DFT results

Within PBEsol, ordered Hf0.5Zr0.5CO4 (space group I-4m2, tetragonal) (6 GPa) is found to have a volumetric strain of -2.542 %.
TaPb2CGe2 (space group P3m1, trigonal) (1.5 GPa) was studied in PBE, where its volumetric strain equals -2.854 %.
MgZnPI (space group P3m1, trigonal) (8 GPa) was studied in PBEsol, where its volumetric strain equals -18.32 %.
Within PBEsol, CaZrPd4Bi2 (space group R-3m, rhombohedral) (8 GPa) is found to have a volumetric strain of -7.088 %.
CoPt2NiSi2 (space group R3m, rhombohedral) (12 GPa) was studied in r2SCAN, where its volumetric strain equals -5.340 %.
TiCu (space group P-6m2) (at 7.5 GPa) was studied in PBEsol, where its volumetric strain equals -5.326 %.
AlB7P8 (space group P-6m2, hexagonal) (4.5 GPa) was studied in PBE+D3(BJ), where its volumetric strain equals -9.959 %.
ordered CaZr0.5Ti0.5O3 (space group P4/mmm, tetragonal) (9 GPa) was studied in PBE, where its volumetric strain equals -4.889 %.